cubic CaTiO3, neutral point defect V_O, 40-atom supercell, referenced to the pure elements by DFT (r2SCAN) (remark: doubtful) => formation enthalpy 5.7 eV